Computed values

Task: estimate the PBEsol result for a (110) slab of MgAg$_2$La [Fm-3m, No. 225] (7.6 Å film).
Answer: calculated E$_{gap}$ 0.00 eV

Q: What does PET-MAD-S 1.6+D3(BJ) (machine-learned potential) give for a two-dimensional structure of BiSbN$_2$F$_2$ [C2/c, No. 15] (1 layer)?
A: The formation energy per atom is -0.77 eV/atom.

Task: estimate the LAK result for a (110) slab of IrSbS [Pmn2$_1$, No. 31] (12.1 Å film) (remark: doubtful: it includes the strain energy of another functional's geometry).
Answer: specific surface energy 0.90 J/m²

Q: What does optB86b-vdW give for the (0001) surface of Y2O3 [R-3c] (10.1 Å film)?
A: The CBM depth below vacuum is 1.72 eV.
In experiments on Y2O3 (Ia-3), the electron affinity is 1.84 eV.